First-principles data

crystal	space group	system	method	remark	result
V4GaGeN2	P-6m2	-	r²SCAN+SOC	-	magnetocrystalline anisotropy constant -0.023 MJ/m³; MAE -0.0033 meV per magnetic atom
Ba₂MgAl	Cmcm	-	r2SCAN meta-GGA	-	magnitude of e²qQ/h at the Mg site 9.06 MHz; highest nuclear quadrupole resonance frequency of magnesium 2.59 MHz; η of the EFG at Al 0.14
GdOs₂Al₂B	P4/mmm	-	r2SCAN meta-GGA	-	magnitude of e²qQ/h at the Os site 438 MHz; highest nuclear quadrupole resonance frequency of osmium 249 MHz
LaAgTiO₄	P4/nmm	p-type carriers	HSE06+SOC	-	Seebeck coefficient at 600 K and a carrier concentration of 1e+18 cm⁻³ 785 μV K⁻¹; Seebeck coefficient at 600 K and a carrier concentration of 1e+19 cm⁻³ 587 μV K⁻¹; Seebeck coefficient at 600 K and a carrier concentration of 1e+20 cm⁻³ 390 μV K⁻¹; Seebeck coefficient at 600 K and a carrier concentration of 1e+21 cm⁻³ 202 μV K⁻¹
CuAuTe₂Se₂	P2/c	-	r2SCAN meta-GGA	-	magnitude of e²qQ/h at the Au site 287 MHz; highest nuclear quadrupole resonance frequency of gold 145 MHz
Ba₅Ge₂Sb	I4/mcm	-	r2SCAN meta-GGA	-	hull distance 6 meV atom⁻¹; cohesive energy Ec 3.43 eV atom⁻¹; energy of formation including the spin-orbit interaction -0.867 eV atom⁻¹
ZnSiO₃	Ibam	p-type carriers	HSE06+SOC	The holes are so heavy that they may hop rather than move in bands, which the calculation assumes	Seebeck coefficient at 900 K and a carrier concentration of 1e+18 cm⁻³ 921 μV K⁻¹; Seebeck coefficient at 900 K and a carrier concentration of 1e+19 cm⁻³ 723 μV K⁻¹; Seebeck coefficient at 900 K and a carrier concentration of 1e+20 cm⁻³ 524 μV K⁻¹; Seebeck coefficient at 900 K and a carrier concentration of 1e+21 cm⁻³ 327 μV K⁻¹
YBiO₃	R3c	Bi_{Y} center	r²SCAN with HSE06 band edges	further charges may be stable	classical ΔEb for nonradiative electron capture at charge +2 0.40 eV
Ca₂NbO₄	Pbam	-	r2SCAN meta-GGA	-	band-gap shift per unit pressure 2.4 meV/GPa; calculated volumetric deformation potential of the energy gap -0.35 eV; calculated rate of change of the minimum vertical gap with the natural logarithm of volume -0.01 eV; B 142 GPa
NiPt₉Zn₂	P4/mmm	-	r²SCAN+SOC	-	magnetocrystalline anisotropy constant -1.13 MJ/m³; MAE -1.2 meV per magnetic atom
BaSr3Si2	Pmc21	holes	HSE06+SOC	-	maximum power factor divided by relaxation time at 600 K 13 ×10¹⁰ W/(m K² s); maximum power factor divided by relaxation time at 900 K 21 ×10¹⁰ W/(m K² s)
Rb₂Si₂O₅	C2/c	p-type carriers	r²SCAN+SOC	The holes are so heavy that they may hop rather than move in bands, which the calculation assumes	maximum power factor divided by relaxation time at room temperature 5.2 ×10¹⁰ W/(m K² s); maximum power factor divided by relaxation time at 600 K 4.6 ×10¹⁰ W/(m K² s); maximum power factor divided by relaxation time at 900 K 4.7 ×10¹⁰ W/(m K² s)
NiIrGe₂	P2₁/m	recoil-free γ-ray resonance absorption by iridium-193	r2SCAN meta-GGA	-	Ir Mössbauer ΔEQ 2.55 mm/s; iridium electric field gradient (Vzz) 16.4 ×10²¹ V/m²; η of the EFG at Ir 0.26
CaAgGaF₆	P-31c	p-type carriers	HSE06+SOC	The holes are so heavy that they may hop rather than move in bands, which the calculation assumes	maximum power factor divided by relaxation time at room temperature 14 ×10¹⁰ W/(m K² s); maximum power factor divided by relaxation time at 600 K 12 ×10¹⁰ W/(m K² s)
In₆IrO₁₂	R-3	-	r2SCAN meta-GGA	-	iridium electric field gradient (Vzz) 5.45 ×10²¹ V/m²; η of the EFG at Ir 0.03
CuSF	P-1	-	r2SCAN meta-GGA	-	plasma frequency ωp 2.70 eV; Fermi velocity vF (rms) 4.05 ×10⁵ m/s; resistivity–mean free path product (ρλ) 29.7 ×10⁻¹⁶ Ω m²; smallest intraband plasma frequency 1.44 eV; largest principal plasma frequency 3.35 eV; resistivity–mean free path product along the best axis 20.2 ×10⁻¹⁶ Ω m²
Rb2HgTe2	Ibam	-	r²SCAN+rVV10	-	mercury electric field gradient (Vzz) 2.74 ×10²¹ V/m²; η of the EFG at Hg 0.45
Ca₄Mn₃RuSi₄	P-4m2	-	r²SCAN+SOC	-	orbital contribution to the Ru magnetic moment with spins oriented along the c axis 0.021 μ_B; ruthenium orbital moment m_orb for S ∥ a 0.013 μ_B
G-phase Mn₆Ni₁₆Si₇	-	-	r2SCAN meta-GGA	-	first (lowest) plasmon energy 19.03 eV
HgInGaSe₄	I-4	-	r²SCAN+rVV10	-	mercury electric field gradient (Vzz) 4.60 ×10²¹ V/m²; η of the EFG at Hg 0.00; magnitude of e²qQ/h at the Hg site 43.1 MHz; highest nuclear quadrupole resonance frequency of mercury 21.5 MHz
AuGeBi	C2	recoil-free γ-ray resonance absorption by gold-197	r²SCAN+rVV10	-	Au Mössbauer ΔEQ 3.10 mm/s; gold electric field gradient (Vzz) 29.1 ×10²¹ V/m²; η of the EFG at Au 0.17
CeMnCl₆	C2/m	-	r²SCAN+SOC	-	orbital contribution to the Mn magnetic moment with spins oriented along [1 0 0.98] 0.004 μ_B; orbital magnetic moment of manganese with spins along the b axis 0.005 μ_B
RbMnH₂Cl₈	P-1	-	r²SCAN+U+rVV10	-	NN H–Cl separation 1.31 Å; NN Mn–Cl separation 2.25 Å; NN Rb–Cl separation 3.30 Å
SrLaIr₄Ge₄	P4/mmm	-	r2SCAN meta-GGA	-	iridium electric field gradient (Vzz) -1.87 ×10²¹ V/m²; η of the EFG at Ir 0.54; magnitude of e²qQ/h at the Ir site 36.9 MHz; highest nuclear quadrupole resonance frequency of iridium 19.3 MHz
Bi2Te3 on Sb2Te3	-	-	HSE06 with a spin-orbit shift	unreliable, as it has next to no gap	calculated bandgap of Sb₂Te₃ 0.718 eV; calculated bandgap of Bi₂Te₃ 0.439 eV
RhTiRuSe4	Cm	-	r2SCAN meta-GGA	-	elastic constant C46 3.5 GPa
Ni₂PtSb₆	P-31m	-	r2SCAN meta-GGA	-	platinum electric field gradient (Vzz) -6.86 ×10²¹ V/m²; η of the EFG at Pt 0.00
NiGaS₂	I2₁2₁2₁	-	r2SCAN meta-GGA	-	u_rms(Ni) along a at 298 K 0.113 Å; b-axis RMS displacement of Ni at 298 K 0.095 Å; u_rms of Ni along c at 298 K 0.109 Å; u_rms(Ga) along a at 298 K 0.093 Å; b-axis RMS displacement of Ga at 298 K 0.095 Å; u_rms of Ga along c at 298 K 0.093 Å
Ca₂Ni₃PtSn₄	P-4m2	-	r2SCAN meta-GGA	-	platinum electric field gradient (Vzz) 3.88 ×10²¹ V/m²; η of the EFG at Pt 0.00
LaTiIr2Ga	I-4m2	-	r2SCAN meta-GGA	-	iridium electric field gradient (Vzz) -29.8 ×10²¹ V/m²; η of the EFG at Ir 0.78; magnitude of e²qQ/h at the Ir site 589 MHz; highest nuclear quadrupole resonance frequency of iridium 323 MHz
Bi4SnTe7	P-3m1	electrons	r²SCAN+SOC	The undoped crystal's own electrons and holes change the coefficient by 10 μV/K or more up to 10¹⁹ per cm³ at 300 K, up to 10²⁰ at 600 K and up to 10²⁰ at 900 K, and the second set's often at heavier doping and lower temperature too. Those values, of which some even have their sign reversed, hang on the gap, and on giving electrons and holes the same relaxation time. r2SCAN usually makes a gap too narrow. HSE06 gives these bands a gap of 0.06 eV	maximum power factor divided by relaxation time at room temperature 4.3 ×10¹⁰ W/(m K² s); maximum power factor divided by relaxation time at 600 K 13 ×10¹⁰ W/(m K² s); maximum power factor divided by relaxation time at 900 K 22 ×10¹⁰ W/(m K² s)
scrutinyite (PbO₂)	-	Sb_{Pb} center, assuming phase equilibrium with the bulk decomposition products	r²SCAN with HSE06 band edges	further charges may be stable; Its formation energy is below zero at every Fermi level, so either the crystal takes up this defect in bulk, or a competing phase that would limit it isn't listed	formation energy at the VBM for charge state +1 -1.50 eV